DFT results

NaZr3P4 (R-3m), (01-18) surface; r2SCAN; work function φ 4.23 eV
PPd4 (Cmmm), (100) face; r2SCAN; work function φ 4.72 eV
SnSr (Cmcm), (111) face; PBE; work function φ 3.33 eV
B2 PdCu (Pm-3m), (211) surface; r2SCAN; work function φ 4.78 eV